Computed values

* interstitial O near the interface of amorphous SiO2 on amorphous InGaZnO4, 2.9 Å into the amorphous InGaZnO4 from interface 2, bonded to 2 O + 1 Zn at charge +2, bonded to 1 In + 1 Si + 2 Zn at charge -2: r²SCAN (remark: one site in one model; the glass itself may hold the carrier; its depth differs with its charge; the same calculation in HSE06 missed its lab check) +1/0 trap level above the valence band edge of amorphous InGaZnO4 0.26 eV